Simulation summary

Task: estimate the DFT (r2SCAN) result for a Ga atom (bonded to 5 O; 2.72 Å from the defect) at interstitial H (charge +1; as a hydroxyl; nearest metals In at 2.6 Å, Zn at 2.7 Å, In at 2.7 Å, Ga at 2.7 Å and In at 2.8 Å) in In-Ga-Zn oxide (amorphous, 3:1:1 metal atomic ratio) (remark: not checked against measurements; a learned potential made the glass; without the cell's charged background, about 0.2 eV higher per unit of positive charge; with the core hole its sign may differ).
Answer: initial-state ΔBE(Ga 1s) vs. the Ga mean in the defect-free film -0.09 eV and ΔE_B(Ga 1s, initial state) with respect to the same site in the defect-free cell 0.10 eV

Q: What does RPBE-D3//r2SCAN+rVV10 give for HF adsorbed on bare GaN(10-10) (coverage 1.01 per nm², reacted: split into F (on Ga) and H (on N), 1 F-H bond opened) (remark: not checked against measurements)?
A: The reactive adsorption energy from the gas (negative if exothermic) is -2.46 eV.